We ran r²SCAN with HSE06 band edges on a K interstitial defect (Kᵢ) in rutile SnO₂ [P4₂/mnm, No. 136] (at the chemical potential limit most favorable to the defect) and found that its defect formation energy of the +1 charge state for EF at the valence band edge is 3.09 eV and its defect formation energy of the 0 charge state for EF at the valence band edge is 5.90 eV. When K on Ba's site in BaLa2Sc2O7 [P42/mnm] (in the growth that favours it most) is calculated with r²SCAN with HSE06 band edges, the defect formation energy E^f for a mid-gap Fermi level is -0.63 eV. We ran r²SCAN on the Mössbauer hyperfine parameters of 197Au in MnNi₂Au [P4/mmm, No. 123] and found that its quadrupolar splitting for Au is 0.15 mm/s, its electric field gradient Vzz at Au is 1.39 ×10²¹ V/m² and its Au quadrupolar asymmetry parameter ηQ is 0.00. When La4As3 [I-43d] is calculated with r²SCAN+rVV10, the CIELAB a* is 7, the CIELAB b* (+ yellow, − blue) is -5 and the C*ab is 9. We ran r²SCAN with spin–orbit coupling on Cr₂TiS₄ [C2/m, No. 12] and found that its MAE density is 0.017 MJ/m³, its magnetocrystalline anisotropy (MCA) is 0.0044 meV per magnetic atom, its anisotropy field Ba is 0.058 T, its magnetic hardness parameter is 0.20 and its theoretical maximum energy product is 32 kJ/m³. When ScCo₂IrB [P4/mmm, No. 123] is calculated with r²SCAN with spin–orbit coupling, the MAE density is 0.20 MJ/m³ and the magnetocrystalline anisotropy (MCA) is 0.039 meV per magnetic atom. We ran r²SCAN with spin–orbit coupling on Mn₂GaB₂ [Cmmm, No. 65] and found that its Mn orbital magnetic moment (spin quantization axis along b) is 0.007 μ_B and its Mn orbital magnetic moment (spin quantization axis along a) is 0.008 μ_B. We ran r²SCAN on GdWO₄Br [P1̄, No. 2] (300 K) and found that its four-phonon share of heat-carrying phonon scattering in per cent is 15 and its coherences' conductivity κC as a percentage of total lattice thermal conductivity is 29. We ran r²SCAN on a neutral Ti vacancy (V_Ti) in H-phase Ti₂AlC (Ti-rich regime) (remark: ends as Al on Ti's site beside a vacancy of Al) and found that its formation enthalpy is 4.55 eV. We ran r²SCAN on Zr2MnAg [P4/mmm] and found that its spin-wave stiffness is 982 meV Å² and its exchange stiffness constant is 10 pJ/m. We ran r²SCAN on scheelite LuNbO4 [I41/a] and found that its hole polaron effective mass is 8.6 m_0. When K₂PbHgF₈ [P2/m, No. 10] is calculated with r²SCAN, the electric field gradient Vzz at Hg is -46.4 ×10²¹ V/m², the Hg quadrupolar asymmetry parameter ηQ is 0.46, the modulus of the mercury nuclear quadrupole coupling e²Qq/h is 434 MHz and the highest pure quadrupole resonance frequency of mercury is 224 MHz. When Ba₆Au₂Ga [Fmmm, No. 69] is calculated with r²SCAN+rVV10, the ρλ product along the least favorable axis is 72.3 ×10⁻¹⁶ Ω m². When CdThMo3O12 [P63/m] (at 300 K) is calculated with r²SCAN, the median mean free path of heat-carrying phonons is 13 nm and the median heat-carrier lifetime is 6.1 ps. We ran HSE06 with spin–orbit coupling on InP/In0.1875Al0.8125As0.875P0.125 on InP(001) and found that its conduction band discontinuity ΔEc (positive if higher in In₀.₁₈₇₅Al₀.₈₁₂₅As₀.₈₇₅P₀.₁₂₅) is 0.441 eV. When copper-site holmium in CuNbO₃ [P2₁/c, monoclinic] (at the chemical potential limit most favorable to the defect) is calculated with r²SCAN with HSE06 band edges (remark: further charges may be stable), the defect formation energy E^f for a mid-gap Fermi level is 1.20 eV. When Cl on O's site in Ba3W2O9 [R-3c] (site 18e at 0.85 0 0.25, in the growth that favours it most) is calculated with r²SCAN with HSE06 band edges (remark: further charges may be stable), the defect formation energy of the +1 charge state for EF at the valence band edge is -1.40 eV and the defect formation energy of the 0 charge state for EF at the valence band edge is 2.54 eV. When SrMnPtO6 [P312] is calculated with r²SCAN shifted to the HSE06 gap, the direct absorption coefficient at 589 nm is 37 per μm. When Ge substituting for B (Ge_B) in stillwellite-type BaBPO₅ is calculated with r²SCAN with HSE06 band edges (remark: further charges may be stable), the classical activation barrier to radiationless hole capture at a centre of charge 0 is 0.19 eV and the luminescence band maximum for radiative capture of a hole by the defect with charge 0 is 1.39 eV. We ran r²SCAN with HSE06 band edges on N substituting for O (N_O) in Y₃BiO₃ [C2/m, No. 12] (Wyckoff 4i, x = 0.34, y = 0, z = 0.99, growth conditions giving the defect its lowest formation energy) (remark: further charges may be stable; Its formation energy is below zero at every Fermi level, so either the crystal takes up this defect in bulk, or a competing phase that would limit it isn't listed) and found that its defect formation energy E^f for a mid-gap Fermi level is -0.51 eV. When MoSeS [P3̄m1, No. 164] is calculated with HSE06 with spin–orbit coupling, the intrinsic Seebeck coefficient along the a axis at 600 K is -102 μV K⁻¹. When a Te vacancy (V_Te) in Cu₂MgSiTe₃S [Cm, No. 8] (crystallographic site 2a located at 0.63, 0, 0.2) is calculated with DD-RSH-CAM (remark: further charges may be stable), the double donor level (+/2+) above Ev is 0.31 eV, the double donor level (+/2+) below Ec is 1.66 eV, the donor level (0/+) above Ev is 0.41 eV and the donor level (0/+) below Ec is 1.56 eV. We ran r²SCAN on Zr₂Pt₂In [P4/mbm, No. 127] and found that its electric field gradient Vzz at Pt is 23.8 ×10²¹ V/m² and its Pt quadrupolar asymmetry parameter ηQ is 0.58. When Lu₅Ru₂O₁₂ [C2/m, No. 12] is calculated with r²SCAN shifted to the HSE06 gap, the n(589 nm) at 8° from c is 2.03, the n(589 nm, E nearly ⊥ ac) is 2.32 and the refractive index at 589 nm nearly normal to the bc plane is 2.69. We ran r²SCAN on the 193Ir Mössbauer spectrum of Ir2ZnGa2 [P4/mbm] and found that its quadrupolar splitting for Ir is -2.39 mm/s, its electric field gradient Vzz at Ir is -14.6 ×10²¹ V/m² and its Ir quadrupolar asymmetry parameter ηQ is 0.62. We ran r²SCAN with spin–orbit coupling on ScMn₂GeC [Cmcm, No. 63] and found that its Mn orbital magnetic moment (spin quantization axis along a) is 0.010 μ_B and its orbital magnetic moment of manganese with spins along c is 0.007 μ_B. When Sb substituting for Sn (Sb_Sn) in SrSnO₃ [Imma, No. 74] (at the chemical potential limit most favorable to the defect) is calculated with r²SCAN with HSE06 band edges (remark: further charges may be stable; The perfect crystal gains by a distortion that a defect or a carrier set off in another calculation, so it is probably unstable at 0 K, and these numbers are for the undistorted form), the defect formation energy E^f for a mid-gap Fermi level is -1.10 eV. We ran r²SCAN+rVV10 on the Mössbauer hyperfine parameters of 197Au in Cs₂AuBr₇ [I4/mmm, No. 139] and found that its quadrupolar splitting for Au is 0.53 mm/s, its electric field gradient Vzz at Au is 4.98 ×10²¹ V/m² and its Au quadrupolar asymmetry parameter ηQ is 0.00. When SrHfTiIr₂ [I4̄m2, No. 119] is calculated with r²SCAN, the electric field gradient Vzz at Hf is 22.5 ×10²¹ V/m². When CaVF6 [P-1] is calculated with r²SCAN+U, the square root of the a-axis mean-square displacement of Ca at 298 K is 0.138 Å, the rms vibrational amplitude of Ca in the b direction at 298 K is 0.141 Å, the root mean square atomic displacement (Ca, ∥ c, 298 K) is 0.126 Å, the square root of the a-axis mean-square displacement of V at 298 K is 0.124 Å, the rms vibrational amplitude of V in the b direction at 298 K is 0.125 Å and the root mean square atomic displacement (V, ∥ c, 298 K) is 0.113 Å. We ran r²SCAN+rVV10 on α-GeTe and found that its root mean square atomic displacement (Ge, ∥ c, 298 K) is 0.112 Å, its u_rms of Ge perpendicular to c at 298 K is 0.118 Å, its root mean square atomic displacement (Te, ∥ c, 298 K) is 0.108 Å and its u_rms of Te perpendicular to c at 298 K is 0.101 Å. We ran r²SCAN with HSE06 band edges on V on Mg's site in MgTi2O2(PO4)2 [P21/c] (remark: further charges may be stable) and found that its 0–0 transition energy for electron capture starting from charge state +2 is 2.71 eV, its Franck-Condon shift dFC for capture of an electron by a center of charge +2 is 0.97 eV, its ⟨ħω⟩ (e⁻ capture, initial q = +2) is 77 meV, its S (Huang–Rhys, lower bound) for e⁻ capture at q = +2 is 12.7, its classical electron capture barrier for charge state +2 is 0.77 eV and its emission peak energy for radiative electron capture in charge state +2 is 1.73 eV.